Calculated properties

Calculations on ordered Hg0.8Cd0.2Te (P3m1) with r²SCAN+rVV10 yield a shear modulus of 13 GPa and a Young's modulus of 35 GPa. Experiment gives Hg0.8Cd0.2Te (alloy, F-43m) a Young's modulus of 48.1 GPa (single crystal, (111) face, Bridgman-grown).

Calculations on CaSiO3 (P2_1/m) with DFT-r2SCAN yield a shear modulus of 56 GPa and a Young's modulus of 142 GPa.

With r²SCAN+rVV10, we obtain for MgMo2O7 (P2_1/c) a shear modulus of 17 GPa and a Young's modulus of 39 GPa.

With DFT-r2SCAN, we obtain for YBi2OsO7 (Amm2) a shear modulus of 54 GPa and a Young's modulus of 143 GPa.

Calculations on PbGe3Se4 (Pm-3m) with r²SCAN+rVV10 yield a shear modulus of 41 GPa and a Young's modulus of 101 GPa.

Calculations on LiAlB4C4 (Cmce) with DFT-r2SCAN yield a shear modulus of 113 GPa and a Young's modulus of 275 GPa.

Calculations on BaTiN2 (P4/nmm) with DFT-r2SCAN yield a shear modulus of 49 GPa and a Young's modulus of 129 GPa.

Calculations on NiTi2N3 (C2/m) with DFT-r2SCAN yield a shear modulus of 64 GPa and a Young's modulus of 174 GPa.

Calculations on BaScInTe4 (I-4) with r²SCAN+rVV10 yield a shear modulus of 11 GPa and a Young's modulus of 28 GPa.

Calculations on CeThO4 (I4_1/amd) with DFT-r2SCAN yield a shear modulus of 83 GPa and a Young's modulus of 218 GPa.

With DFT-r2SCAN, we obtain for TiCrIr2 (I4/mmm) a shear modulus of 118 GPa and a Young's modulus of 305 GPa.

Calculations on L10 CrPt (P4/mmm) with DFT-r2SCAN yield a shear modulus of 130 GPa and a Young's modulus of 319 GPa.

With DFT-r2SCAN, we obtain for ReFe4 (I4/mmm) a shear modulus of 104 GPa and a Young's modulus of 268 GPa.

Calculations on La10Co7Ga3 (Pmc2_1) with DFT-r2SCAN yield a shear modulus of 12 GPa and a Young's modulus of 33 GPa.

Calculations on Ba2ThZr4N8 (I4/mmm) with DFT-r2SCAN yield a shear modulus of 74 GPa and a Young's modulus of 192 GPa.

Calculations on Ti2MoFe6 (R-3m) with DFT-PBEsol yield a shear modulus of 106 GPa and a Young's modulus of 273 GPa.

With r²SCAN+U, we obtain for Mn2HfV2O6 (Pnma) a shear modulus of 70 GPa and a Young's modulus of 183 GPa.

With DFT-r2SCAN, we obtain for TiCoGe (Pnma) a shear modulus of 74 GPa and a Young's modulus of 193 GPa.

With DFT-r2SCAN, we obtain for Co5Ga8 (Pm-3m) a shear modulus of 61 GPa and a Young's modulus of 158 GPa.

With DFT-r2SCAN, we obtain for Mg2Hf3Ta2N8H2 (R-3m) a shear modulus of 94 GPa and a Young's modulus of 224 GPa.

With r²SCAN+rVV10, we obtain for LaAuSe (Pnma) a shear modulus of 23 GPa and a Young's modulus of 62 GPa.

With DFT-r2SCAN, we obtain for La3ScO6 (R-3) a shear modulus of 45 GPa and a Young's modulus of 121 GPa.

Calculations on VMo (Pm-3m) with DFT-r2SCAN yield a shear modulus of 66 GPa and a Young's modulus of 180 GPa.

Calculations on La2CoNi9 (Immm) with DFT-r2SCAN yield a shear modulus of 56 GPa and a Young's modulus of 149 GPa.

With DFT-PBEsol, we obtain for B20 MnSi a shear modulus of 152 GPa and a Young's modulus of 368 GPa.

Calculations on InOsO4 (I41md) with DFT-r2SCAN yield a shear modulus of 68 GPa and a Young's modulus of 183 GPa.

Calculations on Os2TiGe (Fm-3m) with r²SCAN+rVV10 yield a shear modulus of 137 GPa and a Young's modulus of 355 GPa.

Calculations on V5Fe10Ga4Ge (I4/m) with DFT-r2SCAN yield a shear modulus of 97 GPa and a Young's modulus of 241 GPa.

Calculations on NaMg5Ni2O8 (C2/m) with r²SCAN+U yield a shear modulus of 111 GPa and a Young's modulus of 273 GPa.

Calculations on ZrTi3Nb2Mn12 (P-62m) with DFT-r2SCAN yield a shear modulus of 95 GPa and a Young's modulus of 212 GPa.

Calculations on FeGeVO5 (C2/c) with r²SCAN+U yield a shear modulus of 58 GPa and a Young's modulus of 155 GPa.

Calculations on YSc5Fe10Be2 (Imm2) with DFT-r2SCAN yield a shear modulus of 55 GPa and a Young's modulus of 141 GPa.